Computed values

HSE06 predicts that a F–N defect pair (F_C–N_i) in 4H-SiC (P63mc) (4H polytype, charge +1, spin 1/2, on the hexagonal site of C, about Cs symmetry, nucleus: C with 4 Si at 1.85 to 1.89 Å, 2.64 Å from the atom with the most spin, mean of 2 alike) (remark: a lower, rearranged state exists) has a ¹³C Fermi contact term a of 3.31 MHz, a ¹³C anisotropic hyperfine parameter b (A∥ = a + 2b) of 2.48 MHz, a site spin magnetisation (Voronoi-cell integration) of 0.016 electrons, a s-projected spin magnetization within the atom's PAW sphere of 0.001 electrons and a p-projected spin magnetization within the atom's PAW sphere of 0.010 electrons.